DFT results

At the EAM (force field) level, Ta7Pd6 (R-3m) shows a bulk elastic modulus of 193 GPa. According to MACE-MPA-0 (machine-learned potential), tetragonal CsRb2MnO4 (I-42m, No. 121) has a volume of 22.1 Å³ per atom. According to MACE-MPA-0 (machine-learned potential), monoclinic Pb3ZnSSe3 (Cm, No. 8) has a bulk elastic modulus of 21 GPa. According to DFT-PBEsol, orthorhombic Mg6Zr3Sc5 (Amm2, No. 38) (Amm2 order with 62% unlike pairs) has an electronic density of states near the Fermi level (within about 0.4 eV) of 0.847 states/eV per atom. According to DFT (LDA), tetragonal Hg2PoTe (P4/mmm, No. 123) (+1% uniaxial strain along [110]) has a volume of 28.0 Å³ per atom. At the optB86b-vdW level, NbSn2Te3SSe2 (Cm) (remark: doubtful: it includes the strain energy of another functional's geometry) shows a ΔH_f of -0.37 eV/atom. At the DFT (r2SCAN) level, rhombohedral MgNiSn2O6 (R3, No. 146) (spins alternating (10-10) planes) shows a calculated density of 6.180 g/cm^3 and an average distance from each atom to its closest neighbor of 2.037 Å. At the DFT-PBEsol level, tetragonal CoNi5 (P4/mmm, No. 123) (+1.5% biaxial strain in the (001) plane) shows a calculated electronic band gap of 0.00 eV.